Simulation summary

| compound | space group | case | measured | theory | result |
|---|---|---|---|---|---|
| Mg13Ir3 | No. 167 | - | - | r2SCAN | net spin moment 0.00 μB/atom |
| ordered Mg0.2Hg0.4Cd0.4Te | No. 119 | - | - | strained cells' levels (r2SCAN, without spin-orbit coupling) | electron deformation potential 4.8 eV |
| SrAg2GeS4 | No. 23 | - | SrAg2GeS4 (tetragonal, I-42m): density = 4.688 g/cm³ (calculated from X-ray cell) | HSE06 | calculated direct band gap 1.80 eV; density 4.58 g/cm^3; formation energy ΔE_cp relative to the most competing phases -19 meV atom⁻¹ |
| HfRhP | No. 62 | - | - | r2SCAN | bulk modulus 219 GPa |
| Li2MgHfS4 | C2/m | temperature: 600, bands: hse06, carriers: electrons, doping: 19 | - | strained cells' levels (r2SCAN, without spin-orbit coupling) | electron deformation potential 3.5 eV |
| Li5Cu2Fe5O12 | No. 5 | - | - | r2SCAN+U | formation energy per atom -1.72 eV atom⁻¹ |
| Th4Bi3 | No. 220 | - | - | r2SCAN+rVV10 | formation energy per atom -0.62 eV atom⁻¹ |
| ordered Ta0.5Nb0.5C (1 0 1) surface | No. 12 | - | - | r2SCAN | work function 3.58 eV |